First-principles data

With HSE06, we obtain for the (1 0 0) surface plane of Mg-Ru-Ga compound MgRuGa (Amm2) (6.3 Å film) (remark: doubtful: it includes the strain energy of another functional's geometry) a specific surface energy of 1.45 J m-2.
With r2SCAN, we obtain for the (0001) surface plane of cobalt selenide (Co<sub>2</sub>Se<sub>3</sub>) (R-3c) (10.3 Å film) a specific surface energy of 0.99 J m-2.
Calculations on a (11-20) film of Rh-Co-Al compound Rh<sub>2</sub>CoAl (about 8 Å thick, with Pt for the outermost Al) with r2SCAN yield a theoretical bandgap of 0.00 eV.
With PET-MAD-S 1.6 (machine-learned potential), we obtain for a (0001)-oriented Rh surface (R-3m) (13.1 Å film) a specific surface energy of 2.21 J m-2.
With HSE06, we obtain for an Al substitutional on Ge in MoTiSiGe (Pmm2) (1 in 8) a substitution energy E<sub>sub</sub> of 0.15 eV.
With rVV10, we obtain for a Br substitutional on Te (site 2 of 2) in Pt<sub>3</sub>SSe<sub>3</sub>Te<sub>2</sub> (Cm) (1 in 12) a substitution energy E<sub>sub</sub> of 0.11 eV.
Calculations on a neutral Ag-on-Cu antisite defect in Au-Ag-Cu compound AuAgCu<sub>2</sub> (Pmmm) (32-atom cell, from the pure elements) with SevenNet-l3i5 (machine-learned potential) yield a defect formation enthalpy ΔH<sub>f</sub> of 0.13 eV.
With HLE16, we obtain for Se substituting for Cl (site 2 of 3) in RbCl3 (P-1) (1 in 18) a net spin magnetic moment per cell of 1.002 μB and a largest local magnetic moment (spin contribution) of 0.588 μB.
Calculations on a neutral Mo monovacancy (site 4 of 5) in Ta-W-Mo compound TaWMo<sub>5</sub> (I4mm) (35-atom cell) with SG4 yield a D(E) averaged from about 0.4 eV below to about 0.4 eV above E<sub>F</sub> of 0.597 states/eV per atom.
Calculations on the Co-Cu compound Co<sub>4</sub>Cu (R-3m) with N12 yield a D(E) averaged from about 0.2 eV below to about 0.2 eV above E<sub>F</sub> of 1.000 states/eV per atom, an electron spin polarization in an energy window around E<sub>F</sub> of -70.04 % and a largest local magnetic moment (spin contribution) of 1.563 μB.
With HSE06, we obtain for the (11-20) surface of La4N2O (R-3m) (3.6 Å film) a WF of 2.86 eV.
With r2SCAN, we obtain for the (010) surface of MgY3Pd2CuAl2 (Amm2) (18.5 Å film) a WF of 2.92 eV.